Relaxed structures from a DFT study of TaAl3 (I4/mmm); D022 structure, under a constant hydrostatic pressure of 8 GPa, in tension along [100]

They can include metastable forms, forms that only their symmetry keeps from distorting, and reference structures, such as a clean host or a free molecule. Many lattices were held, and may come from another functional.

The crystal (TaAl3), relaxed in r2SCAN with its tensile strain held at 1% and its other strains free, under a hydrostatic pressure of 8 GPa:
{"group": "Immm", "cell": {"a": 3.756, "b": 3.807, "c": 8.338}, "sites": [["Al", "2a", 0, 0, 0], ["Al", "4j", 0, 0.5, 0.2499], ["Ta", "2c", 0, 0, 0.5]]}

The crystal (TaAl3), relaxed in r2SCAN with its tensile strain held at 2.5% and its other strains free, under a hydrostatic pressure of 8 GPa:
{"group": "Immm", "cell": {"a": 3.735, "b": 3.864, "c": 8.325}, "sites": [["Al", "2a", 0, 0, 0], ["Al", "4j", 0, 0.5, 0.2498], ["Ta", "2c", 0, 0, 0.5]]}

The crystal (TaAl3), relaxed in r2SCAN with its tensile strain held at 5% and its other strains free, under a hydrostatic pressure of 8 GPa:
{"group": "Immm", "cell": {"a": 3.705, "b": 3.958, "c": 8.304}, "sites": [["Al", "2a", 0, 0, 0], ["Al", "4j", 0, 0.5, 0.2495], ["Ta", "2c", 0, 0, 0.5]]}

The crystal (TaAl3), relaxed in r2SCAN with its tensile strain held at 7.5% and its other strains free, under a hydrostatic pressure of 8 GPa:
{"group": "Immm", "cell": {"a": 3.671, "b": 4.052, "c": 8.298}, "sites": [["Al", "2a", 0, 0, 0], ["Al", "4j", 0, 0.5, 0.2492], ["Ta", "2c", 0, 0, 0.5]]}

The crystal (TaAl3), relaxed in r2SCAN with its tensile strain held at 10% and its other strains free, under a hydrostatic pressure of 8 GPa:
{"group": "Immm", "cell": {"a": 3.633, "b": 4.147, "c": 8.298}, "sites": [["Al", "2a", 0, 0, 0], ["Al", "4j", 0, 0.5, 0.2489], ["Ta", "2c", 0, 0, 0.5]]}

The crystal (TaAl3), relaxed in r2SCAN with its tensile strain held at 12.5% and its other strains free, under a hydrostatic pressure of 8 GPa:
{"group": "Immm", "cell": {"a": 3.59, "b": 4.241, "c": 8.312}, "sites": [["Al", "2a", 0, 0, 0], ["Al", "4j", 0, 0.5, 0.2487], ["Ta", "2c", 0, 0, 0.5]]}

The crystal (TaAl3), relaxed in r2SCAN with its tensile strain held at 13.75% and its other strains free, under a hydrostatic pressure of 8 GPa:
{"group": "Immm", "cell": {"a": 3.551, "b": 4.288, "c": 8.341}, "sites": [["Al", "2a", 0, 0, 0], ["Al", "4j", 0, 0.5, 0.2488], ["Ta", "2c", 0, 0, 0.5]]}

The crystal (TaAl3), relaxed in r2SCAN with its tensile strain held at 17.5% and its other strains free, under a hydrostatic pressure of 8 GPa:
{"group": "Immm", "cell": {"a": 3.048, "b": 4.429, "c": 8.911}, "sites": [["Al", "2a", 0, 0, 0], ["Al", "4j", 0, 0.5, 0.2535], ["Ta", "2c", 0, 0, 0.5]]}

The crystal (TaAl3), relaxed in r2SCAN with its tensile strain held at 16.25% and its other strains free, under a hydrostatic pressure of 8 GPa:
{"group": "Immm", "cell": {"a": 3.09, "b": 4.382, "c": 8.869}, "sites": [["Al", "2a", 0, 0, 0], ["Al", "4j", 0, 0.5, 0.2533], ["Ta", "2c", 0, 0, 0.5]]}

The crystal (TaAl3), relaxed in r2SCAN with its tensile strain held at 15.62% and its other strains free, under a hydrostatic pressure of 8 GPa:
{"group": "Immm", "cell": {"a": 3.476, "b": 4.359, "c": 8.408}, "sites": [["Al", "2a", 0, 0, 0], ["Al", "4j", 0, 0.5, 0.2492], ["Ta", "2c", 0, 0, 0.5]]}

The crystal (TaAl3), relaxed in r2SCAN with its tensile strain held at 15.31% and its other strains free, under a hydrostatic pressure of 8 GPa:
{"group": "Immm", "cell": {"a": 3.492, "b": 4.347, "c": 8.392}, "sites": [["Al", "2a", 0, 0, 0], ["Al", "4j", 0, 0.5, 0.2491], ["Ta", "2c", 0, 0, 0.5]]}

The crystal (TaAl3), relaxed in r2SCAN with its tensile strain held at 15% and its other strains free, under a hydrostatic pressure of 8 GPa:
{"group": "Immm", "cell": {"a": 3.507, "b": 4.335, "c": 8.378}, "sites": [["Al", "2a", 0, 0, 0], ["Al", "4j", 0, 0.5, 0.249], ["Ta", "2c", 0, 0, 0.5]]}

The crystal (TaAl3), relaxed in r2SCAN with its tensile strain held at 14.48% and its other strains free, under a hydrostatic pressure of 8 GPa:
{"group": "Immm", "cell": {"a": 3.531, "b": 4.316, "c": 8.355}, "sites": [["Al", "2a", 0, 0, 0], ["Al", "4j", 0, 0.5, 0.2488], ["Ta", "2c", 0, 0, 0.5]]}

The crystal (TaAl3), relaxed in PBEsol with its tensile strain held at 1% and its other strains free, under a hydrostatic pressure of 8 GPa:
{"group": "Immm", "cell": {"a": 3.751, "b": 3.803, "c": 8.341}, "sites": [["Al", "2a", 0, 0, 0], ["Al", "4j", 0, 0.5, 0.2499], ["Ta", "2c", 0, 0, 0.5]]}

The crystal (TaAl3), relaxed in PBEsol with its tensile strain held at 2.5% and its other strains free, under a hydrostatic pressure of 8 GPa:
{"group": "Immm", "cell": {"a": 3.73, "b": 3.86, "c": 8.327}, "sites": [["Al", "2a", 0, 0, 0], ["Al", "4j", 0, 0.5, 0.2498], ["Ta", "2c", 0, 0, 0.5]]}

The crystal (TaAl3), relaxed in PBEsol with its tensile strain held at 5% and its other strains free, under a hydrostatic pressure of 8 GPa:
{"group": "Immm", "cell": {"a": 3.698, "b": 3.954, "c": 8.305}, "sites": [["Al", "2a", 0, 0, 0], ["Al", "4j", 0, 0.5, 0.2495], ["Ta", "2c", 0, 0, 0.5]]}

The crystal (TaAl3), relaxed in PBEsol with its tensile strain held at 7.5% and its other strains free, under a hydrostatic pressure of 8 GPa:
{"group": "Immm", "cell": {"a": 3.663, "b": 4.048, "c": 8.299}, "sites": [["Al", "2a", 0, 0, 0], ["Al", "4j", 0, 0.5, 0.2492], ["Ta", "2c", 0, 0, 0.5]]}

The crystal (TaAl3), relaxed in PBEsol with its tensile strain held at 10% and its other strains free, under a hydrostatic pressure of 8 GPa:
{"group": "Immm", "cell": {"a": 3.622, "b": 4.142, "c": 8.304}, "sites": [["Al", "2a", 0, 0, 0], ["Al", "4j", 0, 0.5, 0.2491], ["Ta", "2c", 0, 0, 0.5]]}

The crystal (TaAl3), relaxed in PBEsol with its tensile strain held at 12.5% and its other strains free, under a hydrostatic pressure of 8 GPa:
{"group": "Immm", "cell": {"a": 3.569, "b": 4.236, "c": 8.328}, "sites": [["Al", "2a", 0, 0, 0], ["Al", "4j", 0, 0.5, 0.249], ["Ta", "2c", 0, 0, 0.5]]}

The crystal (TaAl3), relaxed in PBEsol with its tensile strain held at 15% and its other strains free, under a hydrostatic pressure of 8 GPa:
{"group": "Immm", "cell": {"a": 3.456, "b": 4.33, "c": 8.428}, "sites": [["Al", "2a", 0, 0, 0], ["Al", "4j", 0, 0.5, 0.2499], ["Ta", "2c", 0, 0, 0.5]]}

The crystal (TaAl3), relaxed in PBEsol with its tensile strain held at 14.37% and its other strains free, under a hydrostatic pressure of 8 GPa:
{"group": "Immm", "cell": {"a": 3.5, "b": 4.307, "c": 8.384}, "sites": [["Al", "2a", 0, 0, 0], ["Al", "4j", 0, 0.5, 0.2495], ["Ta", "2c", 0, 0, 0.5]]}

The crystal (TaAl3), relaxed in PBEsol with its tensile strain held at 13.75% and its other strains free, under a hydrostatic pressure of 8 GPa:
{"group": "Immm", "cell": {"a": 3.525, "b": 4.283, "c": 8.362}, "sites": [["Al", "2a", 0, 0, 0], ["Al", "4j", 0, 0.5, 0.2494], ["Ta", "2c", 0, 0, 0.5]]}

The crystal (TaAl3), relaxed in RPBE with its tensile strain held at 1% and its other strains free, under a hydrostatic pressure of 8 GPa:
{"group": "Immm", "cell": {"a": 3.796, "b": 3.849, "c": 8.434}, "sites": [["Al", "2c", 0, 0, 0.5], ["Al", "4j", 0, 0.5, 0.2501], ["Ta", "2a", 0, 0, 0]]}

The crystal (TaAl3), relaxed in RPBE with its tensile strain held at 2.5% and its other strains free, under a hydrostatic pressure of 8 GPa:
{"group": "Immm", "cell": {"a": 3.775, "b": 3.906, "c": 8.42}, "sites": [["Al", "2c", 0, 0, 0.5], ["Al", "4j", 0, 0.5, 0.2502], ["Ta", "2a", 0, 0, 0]]}

The crystal (TaAl3), relaxed in RPBE with its tensile strain held at 5% and its other strains free, under a hydrostatic pressure of 8 GPa:
{"group": "Immm", "cell": {"a": 3.742, "b": 4.002, "c": 8.399}, "sites": [["Al", "2c", 0, 0, 0.5], ["Al", "4j", 0, 0.5, 0.2504], ["Ta", "2a", 0, 0, 0]]}

The crystal (TaAl3), relaxed in RPBE with its tensile strain held at 7.5% and its other strains free, under a hydrostatic pressure of 8 GPa:
{"group": "Immm", "cell": {"a": 3.71, "b": 4.097, "c": 8.386}, "sites": [["Al", "2c", 0, 0, 0.5], ["Al", "4j", 0, 0.5, 0.2507], ["Ta", "2a", 0, 0, 0]]}

The crystal (TaAl3), relaxed in RPBE with its tensile strain held at 10% and its other strains free, under a hydrostatic pressure of 8 GPa:
{"group": "Immm", "cell": {"a": 3.668, "b": 4.192, "c": 8.393}, "sites": [["Al", "2c", 0, 0, 0.5], ["Al", "4j", 0, 0.5, 0.2507], ["Ta", "2a", 0, 0, 0]]}

The crystal (TaAl3), relaxed in RPBE with its tensile strain held at 12.5% and its other strains free, under a hydrostatic pressure of 8 GPa:
{"group": "Immm", "cell": {"a": 3.621, "b": 4.288, "c": 8.413}, "sites": [["Al", "2c", 0, 0, 0.5], ["Al", "4j", 0, 0.5, 0.2508], ["Ta", "2a", 0, 0, 0]]}

The crystal (TaAl3), relaxed in RPBE with its tensile strain held at 15% and its other strains free, under a hydrostatic pressure of 8 GPa:
{"group": "Immm", "cell": {"a": 3.503, "b": 4.383, "c": 8.518}, "sites": [["Al", "2c", 0, 0, 0.5], ["Al", "4j", 0, 0.5, 0.2499], ["Ta", "2a", 0, 0, 0]]}

The crystal (TaAl3), relaxed in RPBE with its tensile strain held at 14.37% and its other strains free, under a hydrostatic pressure of 8 GPa:
{"group": "Immm", "cell": {"a": 3.547, "b": 4.359, "c": 8.474}, "sites": [["Al", "2c", 0, 0, 0.5], ["Al", "4j", 0, 0.5, 0.2502], ["Ta", "2a", 0, 0, 0]]}

The crystal (TaAl3), relaxed in RPBE with its tensile strain held at 13.75% and its other strains free, under a hydrostatic pressure of 8 GPa:
{"group": "Immm", "cell": {"a": 3.572, "b": 4.335, "c": 8.452}, "sites": [["Al", "2c", 0, 0, 0.5], ["Al", "4j", 0, 0.5, 0.2504], ["Ta", "2a", 0, 0, 0]]}

The crystal (TaAl3), relaxed in RPBE with its tensile strain held at 13.32% and its other strains free, under a hydrostatic pressure of 8 GPa:
{"group": "Immm", "cell": {"a": 3.589, "b": 4.319, "c": 8.438}, "sites": [["Al", "2c", 0, 0, 0.5], ["Al", "4j", 0, 0.5, 0.2506], ["Ta", "2a", 0, 0, 0]]}
